DFT results

| formula | method | remark | ΔE‡ for passage through the sheet from the most stable site [eV] |
|---|---|---|---|
| one Mn atom on free-standing pristine monolayer 1H-WSe2, at 6% biaxial tension | HSE06+rVV10 on r2SCAN+rVV10 geometries | not checked against measurements; assumes that the spin changes freely | 0.96 |
| Ti single atom on defective free-standing 1H-WS2 monolayer with a seven-atom vacancy (1 W + its 6 S neighbours) | HSE06+rVV10 on r2SCAN+rVV10 geometries | not checked against measurements; the empty opening is metastable; leaving the opening costs more | 0.42 |
| one Sb atom on a perfect InSe monolayer without a substrate | RPBE on r2SCAN+rVV10 geometries | not checked against measurements; assumes that the spin changes freely | 1.41 |
| lone tantalum (Ta) atom on free-standing pristine monolayer 1H-WSe2, lattice stretched 2% in both in-plane directions | rev-vdW-DF2 on r2SCAN+rVV10 geometries | not checked against measurements; the top is a crossing of two electronic states; assumes that the spin changes freely | 2.83 |